We ran LDA on r2SCAN+rVV10 geometries on a free-standing (101) film of 8 cation layers cut from polar orthorhombic (Pca21) ZrO2 (polar axis c, with 2 × (O replaced by 2 F) on each face per 37 Å² cell) (remark: not checked against measurements; includes the effect of the field from its faces' net charge; it may have no barrier to the lower form; only metastable) and found that its excess energy per surface area (mean of both faces, relative to the crystal and free HF and H2O at 0 K) is -0.207 J/m², its energy relative to the bulk monoclinic (P21/c) phase and free HF and H2O at 0 K is -19.7 meV per cation and its energy change from the bare film (per O replaced by 2 F, taking up HF and giving off H2O, negative if favorable) is -2.580 eV.
When the 2-cation-layer free-standing R3 HfO₂(111) slab (5.1 × 5.1 × 5.1 Å cell setting, bare surfaces identified by the as-cleaved polarization direction) is calculated with HSE06 on r2SCAN+rVV10 geometries (remark: not checked against measurements; the film left that phase as it relaxed, and what it became depends on the search), the excess energy per surface area (mean of both faces, relative to the crystal) is 0.994 J/m², the energy relative to the bulk monoclinic (P21/c) phase is 894.4 meV per cation and the vacuum level at the polarization's positive face minus that at its negative face is 0.00 eV.
We ran r2SCAN+rVV10 on a free-standing (001) film of 12 cation layers cut from polar orthorhombic (Pca21) Hf0.5Zr0.5O2 (polar axis c, Hf and Zr in alternate planes, bare, faces named by its polarization as cut) (remark: not checked against measurements; the film left that phase as it relaxed, and what it became depends on the search) and found that its excess energy per surface area (mean of both faces, relative to the crystal) is 2.102 J/m², its energy relative to the bulk monoclinic (P21/c) phase is 328.5 meV per cation and its vacuum level at the polarization's positive face minus that at its negative face is 0.00 eV.